Simulation summary

We ran GGA-PBEsol on orthorhombic InB$_3$N$_4$ (Amm2) (remark: doubtful) and found that its electron effective mass m* is 0.40 mₑ.
When triclinic Ga$_3$AlLi$_4$O$_8$ (P1) is calculated with HSE12, the calculated minimum direct energy gap is 5.992 eV.
When triclinic C$_{20}$H$_{28}$S$_4$ (P$\bar{1}$) is calculated with SCC-DFTB+LJ (tight binding), the reciprocal of the direction-averaged inverse hole effective mass is 2.898 mₑ.
When tetragonal AlMg$_2$LiSe$_4$ (I$\bar{4}$) is calculated with HSE12+SOC, the Debye temperature from elastic constants is 273.8 K.
When trigonal Al$_3$Cu$_2$Ru (P$\bar{3}$m1) is calculated with GGA-PBEsol, the V/N is 13 Å3/atom.
When HfTi2S6 (P-31m) is calculated with LAK (remark: doubtful: it includes the strain energy of another functional's geometry), the formation enthalpy is -1.6 eV per atom.
We ran r²SCAN on trigonal VMnKF$_6$ (P312) (-1% biaxial strain in the (0001) plane) and found that its V/N is 16 Å3/atom.
When tetragonal NiPt$_2$Co$_3$Mn$_2$ (I$\bar{4}$m2) is calculated with PET-OMat-S (machine-learned potential) (remark: without LO-TO splitting), the top zone-centre optical mode is 258 cm-1.
We ran GGA-PBEsol on trigonal InAl$_2$Fe$_9$ (P$\bar{3}$m1) and found that its DOS near E$_F$ (about ±0.4 eV) is 0.701 states/eV per atom, its spin polarization near the Fermi level is -30.77 %, its shear modulus (VRH average) is 58.58 GPa, its isotropic Young's modulus in the Voigt–Reuss–Hill (VRH) scheme is 158.6 GPa, its C$_{11}$ is 320.3 GPa and its C$_{12}$ is 131.4 GPa.
We ran r²SCAN on tetragonal BiCoRh$_2$ (I4/mmm) and found that its V/N is 16 Å3/atom.
We ran r2SCAN0 on monoclinic C$_{22}$H$_{14}$N$_2$ (P2$_1$/c) (at 4 GPa) and found that its calculated energy gap is 3.4 eV.
We ran WC on orthorhombic Al$_2$Zn$_2$FeMn$_3$ (Fmmm) and found that its net spin moment is 1.2 μ_B/atom.